Calculated properties

LDA gives PbSi4C4Sn (space group P3m1) a theoretical band gap of 0.00 eV. PBEsol gives Na2H2I3Br (space group Fmm2) (remark: doubtful) a mh* (harmonic average over directions) of 0.712 m0. r²SCAN predicts that MgCd3Hg2Te6 (magnesium cadmium mercury telluride) (space group P3m1) (uniaxial strain ∥ [1-100]: +3.6%) has a strain energy of 5.416 meV/atom and a σ_uniaxial (tensile > 0) of 1.405 GPa. HISS predicts that PbSi2CGe2 (space group P3m1) has a mean atomic volume of 19.8 A^3/atom.